DFT results

crystal, symmetry, system, theory, result
tetragonal intermetallic Lu₂Pd₂Sn, P4/mbm, (201) surface plane, the study of adsorption in HSE06 (starting from r2SCAN's structures), HSE06 ΔE_ads(H) -0.55 eV; HSE06 ΔE_ads(N) -0.12 eV; difference in adsorption energies (H minus N) at the HSE06 level -0.432 eV
Tb2Pd2In, P4/mbm, (201) surface, the study of adsorption in HSE06 (starting from r2SCAN's structures), HSE06 ΔE_ads(H) -0.49 eV; HSE06 ΔE_ads(S) -2.336 eV; difference in adsorption energies (H minus S) at the HSE06 level 1.84 eV